formula & system & theory & remark & result \\
\hline
In$_{2}$O$_{3}$ in the amorphous state & O atom (bonded to 4 In at 2.10 to 2.27 Å), non-defective cell, melt-quench realization 2 & r2SCAN meta-GGA & such values missed their lab check; a learned potential made the glass & ¹⁷O quadrupolar coupling constant C_Q 1.56 MHz; EFG asymmetry parameter η 0.85 \\
amorphous In-Ga-Zn-O (In:Ga:Zn = 4:1:1) & O atom (bonded to 3 In and 1 Ga; 3.60 Å from the defect) at an O vacancy (charge +2; the missing O was bonded to 4 In; nearest metals In at 2.3 Å, In at 2.3 Å, In at 2.5 Å, In at 2.6 Å and Ga at 3.7 Å) & r2SCAN meta-GGA & such values missed their lab check; a learned potential made the glass & ¹⁷O quadrupolar coupling constant C_Q 2.97 MHz; EFG asymmetry parameter η 0.46 \\
amorphous In-Ga-Zn-O (In:Ga:Zn = 1:3:2) & O atom (bonded to 1 In and 2 Ga; 2.98 Å from the defect) at an O vacancy holding one H (charge -1; as H on metal; the missing O was bonded to 1 Ga and 3 Zn; nearest metals Ga at 1.6 Å, Zn at 1.6 Å, Ga at 2.0 Å, Ga at 3.2 Å and Ga at 3.3 Å) & LAK on r2SCAN geometries & such values missed their lab check; a learned potential made the glass; it may ionize in a larger cell; metals trap two of the electrons, and in HSE06 such forms are almost never as stable as charge +1 & ¹⁷O quadrupolar coupling constant C_Q 4.75 MHz \\
amorphous In-Ga-Zn-O (In:Ga:Zn = 1:1:2) & O atom (bonded to 1 Ga and 3 Zn; 3.00 Å from the defect) at an O vacancy holding one H (charge -1; as H on metal; the missing O was bonded to 1 In, 1 Ga and 2 Zn; nearest metals In at 1.7 Å, In at 2.1 Å, Zn at 2.2 Å, Ga at 2.7 Å and Zn at 3.2 Å) & r2SCAN meta-GGA & such values missed their lab check; a learned potential made the glass; metals trap two of the electrons, and in HSE06 such forms are almost never as stable as charge +1; includes a lasting rearrangement of the glass & ¹⁷O quadrupolar coupling constant C_Q 1.98 MHz; EFG asymmetry parameter η 0.57 \\
amorphous In-Ga-Zn-O (In:Ga:Zn = 3:1:1) & O atom (bonded to 2 In and 1 Zn; 2.79 Å from the defect) at an O vacancy (charge +2; the missing O was bonded to 3 In; nearest metals In at 2.1 Å, In at 2.2 Å, In at 2.3 Å, In at 3.2 Å and In at 3.3 Å) & HSE06 on r2SCAN geometries & such values missed their lab check; a learned potential made the glass & ¹⁷O quadrupolar coupling constant C_Q -5.55 MHz \\
amorphous In-Ga-Zn oxide (In:Ga:Zn = 1:2:1) & O atom (bonded to 1 In and 2 Zn at 1.87 to 2.06 Å), defect-free, quenched sample 4 & r2SCAN meta-GGA & such values missed their lab check; a learned potential made the glass & ¹⁷O quadrupolar coupling constant C_Q 4.28 MHz; EFG asymmetry parameter η 0.17 \\
InGaZnO$_{4}$ in the amorphous state & O atom (bonded to 1 Ga and 2 Zn; 3.81 Å from the defect) at an O vacancy (charge 0; the missing O was bonded to 2 In and 1 Zn; nearest metals In at 1.7 Å, In at 2.0 Å, Zn at 2.6 Å, Ga at 3.4 Å and Ga at 3.7 Å) & HSE06 on r2SCAN geometries & such values missed their lab check; a learned potential made the glass & ¹⁷O quadrupolar coupling constant C_Q 4.55 MHz \\
a-GaZnO (Ga:Zn = 1:5) & O atom (bonded to 4 Zn; to 3 Zn without the defect; 2.80 Å from the defect) at interstitial H (charge -1; as H on metal; nearest metals Zn at 1.6 Å, Zn at 1.7 Å, Zn at 3.2 Å, Zn at 3.2 Å and Zn at 3.2 Å) & r2SCAN meta-GGA & such values missed their lab check; a learned potential made the glass; usually not the lowest form at this charge & ¹⁷O quadrupolar coupling constant C_Q 3.98 MHz; EFG asymmetry parameter η 0.47 \\
amorphous In-Ga-Zn-O (In:Ga:Zn = 10:1:1) & O atom (bonded to 3 In and 1 Zn; 2.90 Å from the defect) at interstitial H (charge +1; as a hydroxyl; nearest metals In at 2.5 Å, In at 2.6 Å, Zn at 2.8 Å, In at 3.1 Å and Ga at 3.3 Å) & HSE06 on r2SCAN geometries & such values missed their lab check; a learned potential made the glass & ¹⁷O quadrupolar coupling constant C_Q 2.49 MHz \\
amorphous In-Ga oxide (In:Ga = 1:5) & O atom (neighbours Ga at 1.86 Å (which has 5 O), Ga at 1.87 Å (4 O), Ga at 1.90 Å (5 O); 3.82 Å from the defect) at an O vacancy (charge 0; the missing O was bonded to 3 Ga; nearest metals Ga at 1.5 Å, Ga at 1.8 Å, Ga at 2.1 Å, Ga at 3.2 Å and Ga at 3.5 Å) & LAK on r2SCAN geometries & such values missed their lab check; a learned potential made the glass & ¹⁷O quadrupolar coupling constant C_Q 4.78 MHz; EFG asymmetry parameter η 0.56 \\
amorphous In-Ga-Zn-O (In:Ga:Zn = 4:2:3) & O atom (bonded to 2 In and 1 Ga; 2.85 Å from the defect) at an O vacancy holding one H (charge +1; as H on metal; the missing O was bonded to 3 In and 1 Zn; nearest metals In at 2.1 Å, In at 2.3 Å, Zn at 2.4 Å, In at 2.7 Å and Zn at 3.1 Å) & LAK on r2SCAN geometries & such values missed their lab check; a learned potential made the glass & ¹⁷O quadrupolar coupling constant C_Q 3.80 MHz \\
a-InZnO (In:Zn = 1:2) & O atom (bonded to 1 In and 3 Zn at 1.95 to 2.21 Å), non-defective cell, melt-quench realization 2 & HSE06 on r2SCAN geometries & such values missed their lab check; a learned potential made the glass & ¹⁷O quadrupolar coupling constant C_Q -3.08 MHz \\
amorphous In-Ga-Zn oxide (In:Ga:Zn = 5:1:6) & O atom (bonded to 2 In and 2 Zn; 3.57 Å from the defect) at interstitial H (charge -1; as H on metal; nearest metals Ga at 1.6 Å, Ga at 2.4 Å, Zn at 2.4 Å, Zn at 2.9 Å and In at 3.2 Å) & HSE06 on r2SCAN geometries & such values missed their lab check; a learned potential made the glass; usually not the lowest form at this charge & ¹⁷O quadrupolar coupling constant C_Q -3.10 MHz \\
amorphous In-Ga-Zn-O (In:Ga:Zn = 2:1:1) & O atom (bonded to 3 In and 1 Zn; 2.78 Å from the defect) at an O vacancy (charge +2; the missing O was bonded to 2 In, 1 Ga and 1 Zn; nearest metals In at 2.1 Å, Zn at 2.4 Å, Ga at 2.4 Å, In at 2.7 Å and In at 3.5 Å) & r2SCAN meta-GGA & such values missed their lab check; a learned potential made the glass; the structure isn't a minimum in HSE06; the sign means little, as η is near 1 & ¹⁷O quadrupolar coupling constant C_Q 1.84 MHz; EFG asymmetry parameter η 0.93 \\
amorphous In-Ga-Zn-O (In:Ga:Zn = 1:1:4) & O atom (bonded to 2 In and 1 Zn; 2.62 Å from the defect) at an O vacancy holding two H (charge +2; as one H on metal and a hydroxyl; the missing O was bonded to 2 Ga and 1 Zn; nearest metals Ga at 1.8 Å, Zn at 1.9 Å, Ga at 2.0 Å, Ga at 3.2 Å and Ga at 3.4 Å) & r2SCAN meta-GGA & such values missed their lab check; a learned potential made the glass & ¹⁷O quadrupolar coupling constant C_Q 4.46 MHz; EFG asymmetry parameter η 0.69 \\
a-InZnO (In:Zn = 1:1) & O atom (bonded to 2 In and 2 Zn at 1.95 to 2.23 Å), non-defective cell, melt-quench realization 1 & LAK on r2SCAN geometries & such values missed their lab check; a learned potential made the glass & ¹⁷O quadrupolar coupling constant C_Q -1.84 MHz \\
a-InGaO (In:Ga = 3:1) & O atom (bonded to 2 In and 1 Ga; 2.76 Å from the defect) at interstitial H (charge -1; as H on metal; nearest metals In at 1.8 Å, In at 2.1 Å, In at 3.1 Å, In at 3.5 Å and In at 3.7 Å) & HSE06 on r2SCAN geometries & such values missed their lab check; a learned potential made the glass; usually not the lowest form at this charge & ¹⁷O quadrupolar coupling constant C_Q 5.67 MHz \\
amorphous In-Ga-Zn-O (In:Ga:Zn = 3:1:2) & O atom (bonded to 1 In and 3 Zn at 1.99 to 2.07 Å), non-defective cell, melt-quench realization 3 & r2SCAN with semicore states & such values missed their lab check; a learned potential made the glass & ¹⁷O quadrupolar coupling constant C_Q -1.63 MHz \\
a-GaZnO (Ga:Zn = 5:1) & O atom (bonded to 3 Ga; 3.20 Å from the defect) at an O vacancy (charge 0; the missing O was bonded to 2 Ga and 2 Zn; nearest metals Zn at 1.6 Å, Ga at 1.6 Å, Zn at 2.2 Å, Ga at 2.3 Å and Ga at 3.2 Å) & LAK on r2SCAN geometries & such values missed their lab check; a learned potential made the glass; the sign means little, as η is near 1 & ¹⁷O quadrupolar coupling constant C_Q -4.86 MHz \\
a-GaZnO (Ga:Zn = 1:2) & O atom (bonded to 2 Ga and 1 Zn; 3.49 Å from the defect) at an O vacancy (charge +2; the missing O was bonded to 1 Ga and 2 Zn; nearest metals Zn at 2.1 Å, Ga at 2.5 Å, Zn at 2.5 Å, Ga at 2.6 Å and Ga at 3.7 Å) & LAK on r2SCAN geometries & such values missed their lab check; a learned potential made the glass & ¹⁷O quadrupolar coupling constant C_Q 4.24 MHz \\
a-InGaO (In:Ga = 2:1) & O atom (bonded to 2 In and 2 Ga at 1.86 to 2.44 Å), non-defective cell, melt-quench realization 2 & HSE06 on r2SCAN geometries & such values missed their lab check; a learned potential made the glass & ¹⁷O quadrupolar coupling constant C_Q 2.72 MHz \\
amorphous In-Ga-Zn-O (In:Ga:Zn = 2:1:2) & O atom (bonded to 2 In, 1 Ga and 1 Zn at 1.97 to 2.25 Å), non-defective cell, melt-quench realization 2 & r2SCAN with semicore states & such values missed their lab check; a learned potential made the glass & ¹⁷O quadrupolar coupling constant C_Q 2.65 MHz \\
a-InGaO (In:Ga = 1:1) & O atom (bonded to 3 In and 1 Ga; 3.48 Å from the defect) at an O vacancy (charge 0; the missing O was bonded to 1 In and 2 Ga; nearest metals Ga at 1.5 Å, Ga at 1.6 Å, In at 2.3 Å, In at 3.5 Å and Ga at 3.6 Å) & HSE06 on r2SCAN geometries & such values missed their lab check; a learned potential made the glass; includes a lasting rearrangement of the glass & ¹⁷O quadrupolar coupling constant C_Q -2.43 MHz \\
amorphous In-Ga-Zn oxide (In:Ga:Zn = 3:2:1) & O atom (bonded to 4 In; 2.70 Å from the defect) at interstitial H (charge -1; as H on metal; nearest metals In at 1.9 Å, In at 1.9 Å, Zn at 2.7 Å, In at 3.2 Å and In at 3.3 Å) & LAK on r2SCAN geometries & such values missed their lab check; a learned potential made the glass; usually not the lowest form at this charge & ¹⁷O quadrupolar coupling constant C_Q -3.10 MHz \\